Calculated properties

- interstitial H near the Si3N4/Al0.25Ga0.75N interfaces on both polar faces, 3.6 Å into the Al0.25Ga0.75N from interface 1, the metal face, (0001), of Al0.25Ga0.75N against Si3N4, bonded to 1 N at charge +1, bonded to 1 Al + 2 Ga at charge -1: DFT-r2SCAN (remark: one site in one model; a metastable level in HSE06; the H stays a proton, with its electrons on the stack's own atoms; its depth differs with its charge; the same calculation in HSE06 missed its lab check) thermodynamic charge transition level ε(0/-1) referenced to the Al0.25Ga0.75N valence band maximum 1.93 eV
- oxygen vacancy (V_O) in the vicinity of the Al2O3/Al0.25Ga0.75N(0001) interface, Al2O3/Al0.25Ga0.75N interface #2 (N-polar, (000-1)), 1.1 Å on the amorphous Al2O3 side, bonded to 3 Al: DFT-r2SCAN (remark: one site in one model; a metastable level in HSE06; the glass itself may hold the carrier; the defect moves or rebonds away from this site; the same calculation in HSE06 missed its lab check) thermodynamic charge transition level ε(+1/0) referenced to the Al0.25Ga0.75N valence band maximum 0.97 eV
- interstitial H near the SiO2/Al0.25Ga0.75N interfaces on both polar faces, 4.8 Å into the Al0.25Ga0.75N from interface 2, the N face, (000-1), of Al0.25Ga0.75N against SiO2, bonded to 1 N at charge +1, bonded to 2 Al + 1 Ga at charge -1: DFT-r2SCAN (remark: one site in one model; the same calculation in HSE06 missed its lab check) thermodynamic charge transition level ε(+1/-1) referenced to the Al0.25Ga0.75N valence band maximum 2.35 eV